Q: What does ωB97X-D3(BJ) give for gaseous HO2⁻ (singlet, anion of: hydroperoxyl radical)?
A: The distance between bonded oxygen and hydrogen atoms is 0.961 Å, the O–O separation is 1.487 Å and the H-O-O angle is 100 degrees.

Task: estimate the HSE06+rVV10 on r2SCAN+rVV10 geometries result for single Au atom on freestanding 1T-HfSe2 monolayer with two Se vacancies at nearest sites on opposite faces (remark: not checked against measurements; the empty opening is metastable; leaving the opening costs more).
Answer: activation energy for penetration of the sheet from the site where it lands 0.84 eV

Task: estimate the r2SCAN+rVV10 result for a free-standing (100) film of 8 cation layers cut from body-centred tetragonal (P42/mnm) GaN (indexed on a 5.5 × 5.5 × 3.2 Å cell, bare) (remark: this method missed its lab check).
Answer: percentage change from bulk in the separation of cation layers 1 and 2 (labelled from the surface inwards, mean of upper and lower faces) -4.2 %, percentage change from bulk in the separation of cation layers 2 and 3 (labelled from the surface inwards, mean of upper and lower faces) -0.9 %, percentage change from bulk in the separation of cation layers 3 and 4 (labelled from the surface inwards, mean of upper and lower faces) -0.3 % and percentage change from bulk in the separation of cation layers 4 and 5 (labelled from the surface inwards, mean of upper and lower faces) -0.2 %

Q: What does transition-state theory on HSE06-D3(BJ)//r2SCAN+rVV10 with a ωB97M-V cluster correction give for the etch step (*N)2(*NH)SiF + HF(g) → (*N)2SiF2···*NH2 (HF adding across the Si-N back bond (to *NH)) on β-Si3N4(0001) (OH: 6.0 nm⁻², NH: 6.0 nm⁻²) (1.50 nm² cell) (remark: r2SCAN+rVV10 missed its lab check on barriers; the surface is metastable, as it has a lower form)?
A: The base-10 logarithm of the reaction rate in s⁻¹ per unoccupied site, starting from the gaseous reactant at 1 Torr and 25 °C is -12.7, the base-10 logarithm of the reaction rate in s⁻¹ per unoccupied site, starting from the gaseous reactant at 1 Torr and 250 °C is -6.3, the base-10 logarithm of the reaction rate in s⁻¹ per unoccupied site, starting from the gaseous reactant at 1 Torr and 600 °C is -2.8, the common logarithm of the rate coefficient in s⁻¹ for crossing the barrier from the adsorbed state at 25 °C is -8.5, the common logarithm of the rate coefficient in s⁻¹ for crossing the barrier from the adsorbed state at 250 °C is 0.3 and the common logarithm of the rate coefficient in s⁻¹ for crossing the barrier from the adsorbed state at 600 °C is 5.0.

Task: estimate the r2SCAN+rVV10 result for the etch step (*O)3Si(OH) + H2O(g) → (*O)2Si(OH)2 + *OH (H2O breaking the Si-O back bond, with a neighbouring group of the surface as the proton's relay) on a-SiO2 slab carrying 1.4 free OH per nm² of surface (at the Si that starts bonded to O at 1.62, O at 1.64, O at 1.64 and O at 1.66 Å, whose 1.64 Å bond breaks, 1.45 nm² cell) (remark: one patch of a glass that a learned potential made; one site of one small amorphous model; the surface is metastable, as it has a lower form).
Answer: theoretical HOMO–LUMO gap of the thin slab before the step, including surface states 5.79 eV

Q: What does HISS give for the molecular O2 interstitial defect in a-InGaZnO4 cooled at a rate of 3 K ps⁻¹ (at a site beside a void where it rests at charge 0 as a triplet O2 molecule, with O bonded to Zn at 2.43 Å, and O bonded to no metal) (remark: a learned potential made the glass; not checked against measurements, and a related check on crystals missed; one site in one model; includes a lasting rearrangement of the glass)?
A: The E_CBM - E(0/2-) is 1.05 eV and the E_CBM - E(0/-) is 1.19 eV.

Task: estimate the a collision-limit estimate on PBE0-D3(BJ) result for the gas-phase reaction Pt(C5Me5)2 → Pt(C5Me5) + C5Me5 (remark: not checked against measurements).
Answer: log10 k∞ (s⁻¹), upper bound, 200 °C -13.2, log10 k∞ (s⁻¹), upper bound, 300 °C -7.1 and log10 k∞ (s⁻¹), upper bound, 400 °C -2.8

Task: estimate the hybrid DFT (HSE06) result for Cu_Hf in monoclinic HfO2 (net spin 1 μB at charge 0 and 2 μB at charge -1, in a metastable form at charge -1) (remark: the same atoms are lower as another defect; such values missed their lab check).
Answer: PL band width W(0 K) for electron capture by the 0 state 0.57 eV

Task: estimate the ωB97M(2)//PBE0-D3(BJ) result for the gas-phase reaction Rh(EtCp)(cod) → RhH(cod) + cyclo[C(CHCH3)CHCHCHCH] (cod: 1,5-cyclooctadiene) (remark: the same calculation in ωB97M-V missed its lab check on main-group barriers; the saddle lies below the separated products).
Answer: ΔH‡ at 298 K for one step 339.3 kJ mol⁻¹

Q: What does DFT (r2SCAN) give for a Ga atom (neighbours O at 1.83, 1.87 and 1.88 Å; H at 1.54 Å; nearest metal In at 3.22 Å; 1.54 Å from the defect) at interstitial H (charge -1; as H on metal; nearest metals Ga at 1.5 Å, Ga at 2.6 Å, Ga at 2.9 Å, In at 2.9 Å and In at 3.3 Å) in amorphous indium gallium oxide with an atomic In:Ga ratio of 2:1 (remark: such values missed their lab check; a learned potential made the glass; usually not the lowest form at this charge; includes a lasting rearrangement of the glass; the sign means little, as η is near 1)?
A: The ⁷¹Ga NMR quadrupolar coupling parameter C_Q is -22.5 MHz and the EFG tensor asymmetry is 0.90.

Q: What does RPBE//rev-vdW-DF2 give for the reaction Ni(iPr-amd)2* → Ni(CH3CH(CH3)NC(CH3)NC(CH3)CH3)(iPr-amd)* + H* on Al/Ni-terminated NiAl(110) precovered with 2.4 CH3 per nm² (1.64 nm² cell, iPr-amd: N,N'-diisopropylacetamidinate) (remark: the surface itself rearranges)?
A: The ETS relative to the gas-phase reactant is 1.99 eV.

Q: What does r2SCAN+rVV10 give for the reaction Si-H* + Hf(NEtMe)4 → Si-Hf(NEtMe)3* + HNEtMe (ligand exchange on a hydrogen-ended surface) on Si(111) whose outermost Si atoms each hold one H (1.15 nm² cell)?
A: The zero-point correction to E_ads before reaction is 0.01 eV and the ZPE contribution to the overall reaction energy, with reactants and products both at infinite separation is 0.12 eV.

Q: What does scalar-relativistic CCSD(T) give for an isolated pair of neutral Se and Hg atoms (lowest electronic state found, head-on collision, by centre-of-mass energy) (remark: not checked against measurements)?
A: The closest-approach distance at 1 eV is 2.045 Å, the closest-approach distance at 3 eV is 1.896 Å, the closest-approach distance at 10 eV is 1.678 Å, the closest-approach distance at 30 eV is 1.445 Å, the closest-approach distance at 100 eV is 1.177 Å and the closest-approach distance at 300 eV is 0.943 Å.

Q: What does ωB97M-V//PBE0-D3(BJ) give for the gas-phase reaction AlMeCl2(CO) → AlMeCl2 + CO (remark: this method missed its lab check)?
A: The enthalpy of bond dissociation at 298 K is 34.4 kJ mol⁻¹, the ΔGr at 298 K and 1 bar is -5 kJ mol⁻¹, the ΔGr at 500 K and 1 bar is -33 kJ mol⁻¹ and the ΔGr at 700 K and 1 bar is -61 kJ mol⁻¹.

Task: estimate the r2SCAN ΔSCF on r2SCAN+rVV10 geometries result for a C atom (bonded to 3 H and C) of intact adsorbed Pt(MeCp)Me3 on clean TiN(100) (coverage 0.86 per nm²) (remark: its lab check passed, but had no case like this; partly dissociated, with a bond stretched by over 18%).
Answer: Fermi-referenced C 1s XPS binding energy calibrated to a single measured peak 285.80 eV

Q: What does ωB97M-V//ωB97X-D3(BJ) give for the gas-phase reaction between WOCl4 and SiF2 yielding the insertion product WO(SiClF2)Cl3 (remark: this method missed its lab check on transition metals' reaction enthalpies)?
A: The molar reaction enthalpy ΔrH at T = 298 K is -156.1 kJ mol⁻¹, the reaction Gibbs energy ΔrG at 100 °C and 1 bar is -94.1 kJ mol⁻¹, the reaction Gibbs energy ΔrG at 200 °C and 1 bar is -76.8 kJ mol⁻¹, the reaction Gibbs energy ΔrG at 300 °C and 1 bar is -59.7 kJ mol⁻¹ and the reaction Gibbs energy ΔrG at 400 °C and 1 bar is -42.6 kJ mol⁻¹.